Simulation summary

- TiPb3O6 (P4/mmm): SevenNet-l3i5 (machine-learned potential) lowest optical phonon at the zone centre (negative if imaginary) -257.6 cm⁻¹
- ferrous selenide, atomically thin sheet, uniaxial Δa/a_0 = -1%, with a the shortest lattice vector: MACE-MPA-0 (machine-learned potential) lowest optical phonon at the zone centre (negative if imaginary) 106.2 cm⁻¹
- CaCdGeP2 (P63mc), +2% uniaxial strain along [11-20], other dimensions held: DFT (PBEsol) lowest optical phonon at the zone centre (negative if imaginary) 33.51 cm⁻¹
- FePtNi2 (Pmm2): MACE-MPA-0 (machine-learned potential) lowest optical phonon at the zone centre (negative if imaginary) 96.96 cm⁻¹
- GeSi3 (R3m), biaxial ε_∥ = +2%, (0001) plane: DFT (PBE) lowest optical phonon at the zone centre (negative if imaginary) 94.68 cm⁻¹
- Al4Cu3Ni (P4/mmm): PET-OMat-S (machine-learned potential) lowest optical phonon at the zone centre (negative if imaginary) 92.18 cm⁻¹
- cubic K3Sb (Fm-3m), at 3 GPa: DFT (PBE) lowest optical phonon at the zone centre (negative if imaginary) 83.31 cm⁻¹
- Cd6S2Se3Te (P31m): MACE-MPA-0 (machine-learned potential) lowest optical phonon at the zone centre (negative if imaginary) 36.25 cm⁻¹
- ScGa3Al2N6 (P3m1): DFT (PBEsol) lowest optical phonon at the zone centre (negative if imaginary) 68.32 cm⁻¹, mean electronic relative permittivity 5.680
- Cd2SSe (P3m1), at 1.5 GPa: DFT (PBEsol) lowest optical phonon at the zone centre (negative if imaginary) 35.66 cm⁻¹
- Al4AsP2Sb (Pmm2), ε_[010] = -2%, uniaxial: SevenNet-l3i5 (machine-learned potential) lowest optical phonon at the zone centre (negative if imaginary) 74.01 cm⁻¹
- Bi3Li2NaS6 (C2/m), biaxial ε_∥ = +1.5%, (010) plane: DFT (r2SCAN) lowest optical phonon at the zone centre (negative if imaginary) -68.98 cm⁻¹, mean electronic relative permittivity 8.140, long-wavelength refractive index (mean over directions) 2.853
- AgLiO6Ta2 (R3): MACE-MPA-0 (machine-learned potential) lowest optical phonon at the zone centre (negative if imaginary) 62.80 cm⁻¹
- Al2PAs (R3m), +3% uniaxial strain along [0001], other dimensions held: DFT (PBE) lowest optical phonon at the zone centre (negative if imaginary) 94.86 cm⁻¹, mean electronic relative permittivity 8.949, long-wavelength refractive index (mean over directions) 2.991
- AlAs2In (P-3m1): MACE-MPA-0 (machine-learned potential) lowest optical phonon at the zone centre (negative if imaginary) 76.61 cm⁻¹
- hafnium germanate (Cmmm): PET-MAD-S 1.6 (machine-learned potential) lowest optical phonon at the zone centre (negative if imaginary) 144.9 cm⁻¹
- S4VW, atomically thin sheet, in-plane strain: +0.8%, biaxial: DFT (r2SCAN) lowest optical phonon at the zone centre (negative if imaginary) 151.5 cm⁻¹
- GeSi (P2_1/m), biaxial ε_∥ = +2.4%, (001) plane: CHGNet 0.3.0 (machine-learned potential) lowest optical phonon at the zone centre (negative if imaginary) 31.18 cm⁻¹
- InN4Sc3 (Pmmm), +1.5% shear deformation between [100] and [010]: DFT (PBE) lowest optical phonon at the zone centre (negative if imaginary) 119.8 cm⁻¹
- 4H-SiC (P63mc), +2.4% uniaxial strain along [1-100]: Vashishta (force field) lowest optical phonon at the zone centre (negative if imaginary) 181.0 cm⁻¹
- AlGa4P5 (I-4m2): PET-MAD-S 1.6 (machine-learned potential) lowest optical phonon at the zone centre (negative if imaginary) 77.42 cm⁻¹
- B2 RuTi (Pm-3m), ε_[110] = +1.2%, uniaxial: PW91 lowest optical phonon at the zone centre (negative if imaginary) 209.4 cm⁻¹
- cubic Ba2BiO6Ta (Fm-3m), +1.5% strain along [001], no Poisson relaxation: PET-MAD-S 1.6+D3(BJ) (machine-learned potential) lowest optical phonon at the zone centre (negative if imaginary) -145.4 cm⁻¹
- Ga2SeS, sheet, +4% biaxial strain in its plane: CHGNet 0.3.0 (machine-learned potential) lowest optical phonon at the zone centre (negative if imaginary) -37.38 cm⁻¹
- AuCu2Sn (F-43m): PET-OMat-S (machine-learned potential) lowest optical phonon at the zone centre (negative if imaginary) 85.97 cm⁻¹
- lithium indium ditelluride (P-4m2): rev-vdW-DF2 lowest optical phonon at the zone centre (negative if imaginary) 41.28 cm⁻¹
- lanthanum lutetium oxide (P3m1), biaxial ε_∥ = -1.2%, (0001) plane: MACE-MPA-0 (machine-learned potential) lowest optical phonon at the zone centre (negative if imaginary) 82.18 cm⁻¹
- HgMgTe3Zn (P3m1), biaxial ε_∥ = -1.5%, (0001) plane: DFT (PBE) lowest optical phonon at the zone centre (negative if imaginary) 22.00 cm⁻¹
- spinel cadmium aluminum sulfide: DFT (PBEsol) lowest optical phonon at the zone centre (negative if imaginary) 96.40 cm⁻¹, mean electronic relative permittivity 6.490, long-wavelength refractive index (mean over directions) 2.547, birefringence (extraordinary less ordinary index) 0.000
- BiGe2LiO6 (P4/mmm), pressurized to 12 GPa: DFT (r2SCAN) lowest optical phonon at the zone centre (negative if imaginary) -215.9 cm⁻¹
- 3R-molybdenum(IV) selenide (R3m), biaxial ε_∥ = +0.75%, (0001) plane: rev-vdW-DF2 lowest optical phonon at the zone centre (negative if imaginary) 162.1 cm⁻¹
- SiSn (Pmma): DFT (r2SCAN) lowest optical phonon at the zone centre (negative if imaginary) 13.58 cm⁻¹